DFT results

formula & symmetry & case & theory & substitution energy [eV] \\
\hline
Hf2As & P31m & lead atom occupying an arsenic lattice site (site 1 of 2), 1 out of 9 & r2SCAN+rVV10 & 2.9 \\
1T'-TaTe2 & C2/m & Hf substituting for Ta (site 1 of 2), 1 in 9 & rVV10 & -1.0 \\
Ta4SrO11 & P6_322 & iridium atom occupying a tantalum lattice site (site 2 of 2), 1 out of 8 & MACE-MPA-0 (machine-learned potential) & 8.4 \\
Ga2Al2NP3 & Pm & O substituting for N (next to 2 Al and 2 Ga), 1 in 4 & r2SCAN+D3(BJ) & -1.5 \\